First-principles data

compound, symmetry, case, functional, remark, result
CrIr3, Pm-3m, "substitutional niobium impurity at the iridium site (Nb(Ir)), on 1 of 24 sublattice sites", DFT-r2SCAN, -, lattice constant a 3.820 Å; mean distance from the doped site to its 12 nearest neighbours 2.731 Å; change in volume per atom 1.091 %
Ge2Bi2Te5, R3m, "substitutional antimony impurity at the bismuth site (Sb(Bi)) (site 2 of 2), on 1 of 8 sublattice sites", r2SCAN+rVV10, -, lattice constant a 4.255 Å; lattice constant c 54.26 Å; mean distance from the doped site to its 6 nearest neighbours 3.106 Å; change in volume per atom -0.444 %
T′-phase lanthanum cuprate, -, "substitutional hydrogen impurity at the oxygen site (H(O)) (6-fold site), on 1 of 20 sublattice sites", DFT-r2SCAN, -, lattice constant a 4.004 Å; lattice constant c 12.58 Å; mean distance from the doped site to its 2 nearest neighbours 1.891 Å; change in volume per atom 0.258 %
MgZrIrIn, F-43m, -, DFT-r2SCAN, -, lattice constant a 6.597 Å
zinc metagermanate ilmenite, -, "substitutional niobium impurity at the zinc site (Nb(Zn)), on 1 of 8 sublattice sites", DFT-r2SCAN, -, lattice constant a 4.981 Å; lattice constant c 14.14 Å; mean distance from the doped site to its 3 nearest neighbours 2.161 Å; change in volume per atom 2.664 %
NiGa5, I4/mcm, "Mn substituting for Ni, 1 in 4", DFT-r2SCAN, -, lattice constant a 6.352 Å; lattice constant c 9.411 Å; mean distance from the doped site to its 10 nearest neighbours 2.530 Å; change in volume per atom 0.577 %
Y2PdSe, R-3m, -, DFT-r2SCAN, -, lattice constant a 3.991 Å; lattice constant c 21.26 Å
PdGa, P213, "Al substituting for Ga, 1 in 16", DFT-r2SCAN, -, lattice constant a 4.901 Å; mean distance from the doped site to its 13 nearest neighbours 2.803 Å; change in volume per atom -0.180 %
Hf3Co2Ni4Si6, C2/m, "substitutional zinc impurity at the nickel site (Zn(Ni)) (site 1 of 2), on 1 of 12 sublattice sites", DFT-r2SCAN, -, lattice constant a 10.40 Å; lattice constant b 3.714 Å; lattice constant c 11.15 Å; mean distance from the doped site to its 4 nearest neighbours 2.348 Å; change in volume per atom 0.568 %
ZrNi3Si2, P6/mmm, "substitutional titanium impurity at the zirconium site (Ti(Zr)), on 1 of 6 sublattice sites", DFT-r2SCAN, -, lattice constant a 4.950 Å; lattice constant c 3.618 Å; mean distance from the doped site to its 18 nearest neighbours 2.981 Å; change in volume per atom -0.762 %
Ag4SiSe4, Cm, "substitutional cobalt impurity at the silver site (Co(Ag)) (site 2 of 3), on 1 of 16 sublattice sites", DFT-PBEsol, -, lattice constant a 8.787 Å; lattice constant b 8.796 Å; lattice constant c 6.508 Å; mean distance from the doped site to its 7 nearest neighbours 2.606 Å; change in volume per atom -1.945 %
MnFe14Zn, Cmmm, -, DFT-r2SCAN, doubtful: the cell may not be fully relaxed, lattice constant a 5.770 Å; lattice constant b 8.087 Å; lattice constant c 8.068 Å
NbMoAg2Al4, Pmm2, "substitutional copper impurity at the silver site (Cu(Ag)) (next to 2 Ag, 6 Al, 2 Mo and 2 Nb), on 1 of 8 sublattice sites", DFT-r2SCAN, -, lattice constant a 3.859 Å; lattice constant b 3.930 Å; lattice constant c 8.421 Å; mean distance from the doped site to its 12 nearest neighbours 2.774 Å; change in volume per atom -1.071 %
CaSi3, I4/mmm, "substitutional titanium impurity at the calcium site (Ti(Ca)) (17-fold site), on 1 of 16 sublattice sites", DFT-r2SCAN, -, lattice constant a 7.171 Å; lattice constant c 11.33 Å; mean distance from the doped site to its 17 nearest neighbours 3.300 Å; change in volume per atom -1.757 %
D03 Fe3Co, -, -, DFT-PBEsol, -, lattice constant a 5.599 Å; density 8.569 g/cm³; mean distance to the nearest neighbour 2.424 Å; mean distance from Co to its 8 nearest neighbours 2.424 Å
Cd3ZnS3Se, Amm2, "substitutional indium impurity at the zinc site (In(Zn)), on 1 of 4 sublattice sites", DFT-r2SCAN, -, lattice constant a 4.150 Å; lattice constant b 8.286 Å; lattice constant c 11.75 Å; mean distance from the doped site to its 4 nearest neighbours 2.639 Å; change in volume per atom 2.521 %